Computed values

At the rev-vdW-DF2 level, the reaction Ru(C6H6)* + O* → Ru* + cyclo[CH(O)CHCHCHCHCH]* on Ru(0001) (remark: the saddle is only one stage's, and another may be higher; the barrier may be too low, as DFT didn't follow the whole path; DFT didn't follow the whole path) shows a ruthenium-carbon distance in the activated complex (bond being broken) of 2.71 angstrom, a transition-state C–O distance for the bond being formed of 1.43 angstrom, a rigid-slab imaginary frequency at the first-order saddle point, given as a positive number of 66 cm^-1, a total net Bader charge of the adsorbed species in the TS geometry of -1.05 e and a zero-point energy correction to the forward activation energy of -0.10 eV.